Calculated properties

When the nitrogen interstitial in indium gallium zinc oxide (InGaZnO$_4$) in P2/m (Ga and Zn ordered in rows, charge +3, atom: In with 6 O at 2.09 to 2.37 Å and 1 N at 2.33 Å, 2.3 Å from the defect) is calculated with HSE06 ΔSCF on r²SCAN geometries (remark: such values missed their lab check, which had only other elements), the core-level In 3d binding-energy shift (relative to the same site in the perfect crystal) is 1.02 eV and the core-level In 3d binding-energy shift (relative to the mean over In's sites in the perfect crystal) is 1.00 eV.